With TASK, we obtain for a two-dimensional crystal of rhombohedral Sn2PtS6 in R-3 (layer count 1) an ionization potential of 7.08 eV.